Calculated properties

Calculations on the point defect N$_{\mathrm{i}}^{×}$ in tetragonal SrCoSi (P4/nmm, #129) (periodic cell with 24 atoms) with r²SCAN yield a max. displacement of host atoms of 0.225 Å.
With r²SCAN, we obtain for the point defect Va$_{\mathrm{Si}}^{×}$ (next to 1 C) in rhombohedral Si$_4$C$_3$Sn (R3m, #160) (periodic cell with 32 atoms) a max. displacement of host atoms of 0.453 Å.
Calculations on the point defect I$_{\mathrm{i}}^{×}$ in monoclinic Tl$_3$In$_2$I$_5$ (C2/m, #12) (periodic cell with 30 atoms) with r²SCAN yield a max. displacement of host atoms of 1.849 Å.
Calculations on the point defect N$_{\mathrm{i}}^{×}$ in tetragonal ordered Zr$_{0.5}$Ti$_{1.5}$Ge (I4mm, #107) (periodic cell with 30 atoms) with r²SCAN yield a max. displacement of host atoms of 0.209 Å.